Computed values

At the GGA-PBEsol level, Mg diffusion along the coincidence interface of Cu(111) with N-terminated wurtzite AlN(000-1) (matched at 13:9 surface cells, rotated by 13.9°, AlN strained by -2.2% and -2.2%) (remark: the same calculation in r2SCAN missed its lab check; an idealized interface; the cell's two interfaces act on each other across the thin layer) shows a segregation energy from its most stable site in bulk Cu (negative if bound) of -2.01 eV.

At the HISS level, a regular Hf-O bond in the near-interface region of HfO2 on the In-terminated (001) surface of InAs (3.2 Å into the amorphous HfO2 from interface 1, the upper cation-terminated (001) face of InAs against HfO2, total charge 0, reaction: among the atoms of Hf-O + H2, a step that breaks In-O, In-O, O-Hf, O-Hf, Hf-O and H-H and forms In-O, In-H, O-Hf, O-H, O-Hf, Hf-O and Hf-O) (remark: one path at one site in one model; a more direct path may be much lower; not checked against measurements) shows an energy of the transition state relative to the neutral site alone and H2 in the gas of 1.36 eV.

At the PBEsol on HSE06 geometries level, Hf on Al's site next to S on N's site in wurtzite AlN (P63mc) (charge +1, spin 1/2, about Cs symmetry, nucleus: Al with 4 N at 1.86 to 1.90 Å, 3.23 Å from the atom with the most spin, mean of 2 alike) shows a quadrupole coupling eQVzz/h of ²⁷Al of -2.88 MHz and a net spin on the atom (in its Voronoi cell) of 0.007 electrons.

At the r2SCAN on r2SCAN+rVV10 geometries level, one H2O molecule in amorphous-phase In2O3 (at one cell's lowest site, centred 1 Å from the nearest atom of the undisturbed glass, closest contact H to O 1.32 Å) (remark: not checked against measurements; a learned potential made the glass; bonds of the glass change; for the intact gas, which may also react with the glass) shows a solution energy (from the free gas, negative if bound) of 0.15 eV.

According to r2SCAN+rVV10 with HSE06 band edges, the boron interstitial in stibnite antimony sulfide (Pnma, No. 62) (with the pure elements as reservoirs) (remark: a lower state may be missing; not checked against measurements) has a formation energy with Fermi level in mid gap of 0.33 eV and a most stable charge with Fermi level in mid gap of 1 e.

At the r2SCAN+rVV10 level, the etch step (*Si)2SiBr2 + Br2(g) → (*Si)SiBr3 + *SiBr (Br2 breaking the Si-Si back bond; once the site has reacted with 1 HBr) on Si(100)-(2×1), with one H on each dimer atom (1.18 nm² cell) shows a zero-point correction to the adsorption energy before reaction of 0.01 eV and a zero-point correction to the reaction energy (from the separated reactants to the product) of 0.02 eV.

According to r2SCAN on r2SCAN+rVV10 geometries, a Cl atom (bonded to 2 Hf of the surface) of reacted GeCl4 (split into Cl3Ge (on Hf and O) and Cl (on Hf)) on clean m-HfO2(-111) (coverage 0.76 per nm²) (remark: other products may be lower) has a Bader charge of Cl (ground state) of -0.72 e, a Bader charge of Cl (with the core hole, counting its charge) of 0.01 e and an adsorbate's gain of Bader electrons with the core hole (which overstates the charge transfer) of 0.23.

According to rev-vdW-DF2//r2SCAN+rVV10, the reaction NH2(surface) + HF(g) → F(surface) + NH3(g) on reconstructed alpha-cristobalite SiO2(101) slab with NH2, 3.7 NH2 per nm² swapped for F (1.63 nm² cell) (remark: not checked against measurements; the surface is metastable, as it has a lower form) has a mean reaction energy (from zero up to this coverage) of -0.75 eV and a mean reaction energy (from 2.5 per nm² up to this coverage) of -0.73 eV.

At the r2SCAN with a full core hole level, an O atom (neighbours Ga at 1.83 Å (which has 4 O), Ga at 1.87 Å (4 O), Ga at 2.02 Å (6 O); 3.39 Å from the defect) at an O vacancy (charge +2; the missing O was bonded to 1 In and 2 Ga; nearest metals Ga at 2.6 Å, In at 2.7 Å, Ga at 3.1 Å, Ga at 3.3 Å and Zn at 3.4 Å) in a-In–Ga–Zn–O with cation ratio In:Ga:Zn = 1:4:1 (remark: such values missed their lab check; a learned potential made the glass; includes a lasting rearrangement of the glass) shows a shift of the onset of the O K-edge absorption (relative to the same atom without the defect) of 0.16 eV and a shift of the centroid of the O K-edge absorption (relative to the same atom without the defect) of -0.09 eV.

At the rev-vdW-DF2 level, the band of the antisymmetric W-F stretch of F bonded to Ru and W (the lower in wavenumber of 2 such; one mode per cell) at the reacting site before the step WF5* → WF4* + F* (earlier: WF6 dissociates at its bond to F) on Ru(0001) (clean) (1.0 nm² cell) shows a mean length of the stretching bonds of 2.033 Å.

According to r2SCAN+rVV10, a slab of Pca2_1 Hf0.5Zr0.5O2(111) in contact on both sides with the (111) surface of short-circuited iridium electrodes (6 cation planes thick, ordered alloy, fcc Ir strained to fit the film, abrupt single-domain model, polarization counted from cubic fluorite, with 1/2 N added for each outermost cation at its top interface, polarized toward the top interface, planes counted from the interface that the polarization points away from) (remark: not checked against measurements) has a density of states at the Fermi level in cation plane 1 of 0.044 per eV per cation, a density of states at the Fermi level in cation plane 2 of 0.0026 per eV per cation, a density of states at the Fermi level in cation plane 3 of 0.00015 per eV per cation, a density of states at the Fermi level in cation plane 4 of 0.00011 per eV per cation, a density of states at the Fermi level in cation plane 5 of 0.0020 per eV per cation and a density of states at the Fermi level in cation plane 6 of 0.034 per eV per cation.

At the RPBE//rev-vdW-DF2 level, SiH2I2 adsorbed on Si-terminated C54-TiSi2(111) precovered with 3.7 N(CH3)2 per nm² (1.36 nm² cell) (remark: the same calculation in rev-vdW-DF2 missed its lab check on clean surfaces; it may split as it lands; a pose with a barely broken bond is lower; an adsorbed state may be short-lived; it binds differently on the clean surface) shows a change in adsorption energy from the clean surface (positive if weaker) of -0.09 eV.

According to r²SCAN, dissolved Be in HfB2 (P6/mmm) (rich limits set by the pure elements or spontaneous vacancies, ignoring other compounds) (remark: this method missed its lab check; may not be converged with the cell's size; this route is in doubt) has an equilibrium activation energy of diffusion by Hf vacancies, from its most stable site (Hf-rich) of 14.57 eV and an equilibrium activation energy of diffusion by Hf vacancies, from its most stable site (B-rich) of 6.54 eV.

According to r²SCAN, a Zn atom (bonded to 3 O; to 4 O without the defect; 1.68 Å from the defect) at an O vacancy (charge 0; the missing O was bonded to 1 In, 1 Ga and 1 Zn; nearest metals Ga at 1.7 Å, Zn at 1.7 Å, In at 2.2 Å, In at 3.0 Å and Zn at 3.3 Å) in a-In–Ga–Zn–O with cation ratio In:Ga:Zn = 2:1:3 (remark: such values missed their lab check; a learned potential made the glass) has a quadrupole coupling C_Q of ⁶⁷Zn of -11.0 MHz and a field-gradient asymmetry η of 0.39.

At the r²SCAN level, an O atom (bonded to 3 In and 1 Zn at 2.02 to 2.39 Å) in a-In–Ga–Zn–O with cation ratio In:Ga:Zn = 4:1:1 (defect-free, quenched sample 6) (remark: such values missed their lab check; a learned potential made the glass) shows a quadrupole coupling C_Q of ¹⁷O of -3.30 MHz and a field-gradient asymmetry η of 0.68.

At the r2SCAN-D4//ωB97X-D3(BJ) level, gas-phase ligand exchange between ZrHF3 and SiH4 to form ZrH2F2 and SiH3F (remark: not checked against measurements; the saddle lies below the separated products) shows an activation enthalpy at 298 K (from separated reactants, singlet path) of 89.2 kJ/mol.

According to HSE, the beryllium-chlorine pair (Be_Ga–Cl_O) in monoclinic gallium(III) oxide (charge +1, spin 1/2, on the Ga site with 4 O at a mean 1.84 Å and the O site with 3 Ga at a mean 1.91 Å, about C1 symmetry, nucleus: Ga with 4 O at 1.82 to 1.88 Å, 3.27 Å from the atom with the most spin) has a quadrupole coupling eQVzz/h of ⁶⁹Ga of 24.2 MHz, a field-gradient asymmetry η of 0.77, a net spin on the atom (in its Voronoi cell) of -0.003 electrons, a net s spin on the atom (in its PAW sphere) of -0.002 electrons, a net p spin on the atom (in its PAW sphere) of -0.004 electrons and a net d spin on the atom (in its PAW sphere) of 0.002 electrons.

At the TASK level, N on O's site near the interface of amorphous SiO2 on amorphous InGaZnO4 (2.5 Å into the amorphous InGaZnO4 from interface 1, at a site bonded to 1 Ga + 1 In + 1 Zn) (remark: one site in one model; a metastable level in HSE06; the glass itself may hold the carrier; the same calculation in HSE06 missed its lab check) shows a transition level above valence band of amorphous InGaZnO4 (0/-1) of 0.87 eV.

According to r²SCAN, a Ga atom (bonded to 4 O at 1.81 to 1.87 Å) in a-In–Ga–Zn–O with cation ratio In:Ga:Zn = 10:1:1 (defect-free, quenched sample 5) (remark: such values missed their lab check; a learned potential made the glass) has a quadrupole coupling C_Q of ⁷¹Ga of -8.8 MHz and a field-gradient asymmetry η of 0.77.

At the LC-ωPBE-D3(BJ)/SMD//B3LYP-D4 level, the Si-Si bond-breaking attack of OH⁻(aq) on the SiH(SiH3)2-SiH3 cluster model of silicon (3 further explicit waters, etchant at 1 mol/L, associative path) (remark: this method missed its lab check) shows a Gibbs energy of the product complex relative to the separated reactants (25 °C) of -36.2 kJ/mol.

At the DD-PBE0 level, interstitial Cl in amorphous In-Zn oxide (In:Zn = 1:3) (at a site where it rests at charge -1 as a chloride ion, with Cl bonded to Zn at 2.36 Å, Zn at 2.67 Å, Zn at 2.71 Å, Zn at 2.77 Å, Fermi level at the conduction band minimum, against ½Cl2) (remark: a learned potential made the glass; not checked against measurements; one site in one model; a lower form exists; includes a lasting rearrangement of the glass) shows a formation energy (charge -1) of -0.46 eV.

At the optB88-vdW//rev-vdW-DF2 level, SiH3Cl adsorbed on Si-terminated PtSi(011) (axes b < a < c) precovered with 4.4 PF3 per nm² (1.58 nm² cell) (remark: the same calculation in rev-vdW-DF2 missed its lab check on clean surfaces; the layer rearranges into a lower form than its reference; the search may have missed a lower arrangement of the layer) shows an adsorption energy (negative if bound) of -0.41 eV and a change in adsorption energy from the clean surface (positive if weaker) of -0.01 eV.

According to r²SCAN, gallium-doped InP (F-43m) with a dopant concentration of 6.1×10²⁰ atoms/cm³ (3.12% of the indium replaced) (periodic array of neutral dopants, at the undoped r2SCAN+rVV10 lattice, no spin-orbit coupling) (remark: the same calculation in HSE06 missed its lab check) has a calculated change in the band gap on doping (between the host-like band edges) of -0.025 eV.

According to GGA-PBEsol, the band of the rock of CH3 bonded to Si and W (the lower in wavenumber of 2 such; 3 modes per cell) at the reacting site after the step SiMe3(NMe2) → SiMe3* + NMe2* on W(110) (clean) (1.1 nm² cell) (remark: not checked against measurements; the product may have lower forms) has an infrared intensity (per cell, field normal to the surface) of 0.4 km/mol.